DFT results

When HBr adsorbed on Si(100)-(2×1), with one OH and one H on each dimer, and every OH on the same side of the row (coverage 0.85 per nm², reacted: split into Br (unbound) and H (on O), 1 Br-H bond opened) is calculated with rev-vdW-DF2//r2SCAN+rVV10 (remark: not checked against measurements; other products may be lower), the ΔE$_{ads}$, reactive, from the gas phase (exothermic < 0) is -0.50 eV.